{"compound": "Sc3OsO", "space_group": "Cmcm", "method": "DFT-r2SCAN", "crystal density [g/cm^3]": 7.07, "signed distance to the hull of all other phases (positive above) [meV atom⁻¹]": 35, "cohesive energy (E_coh) [eV per atom]": 6.14, "DOS at the Fermi level [per eV per atom]": 0.69}